At the PBEsol level, tetragonal Pt5LuAs (P4/mmm) shows a calculated band gap of 0.0 eV.
According to HSE12, tetragonal AlCo2Ti (P4/mmm) has a calculated band gap of 0.0 eV.
According to PBEsol, orthorhombic TiCrCl5 (Immm) has a net magnetic moment of 0.7 μB per atom.
According to r2SCAN, tetragonal V2B (I4/mcm) (under 20 GPa) has a change in volume of -6.625 %.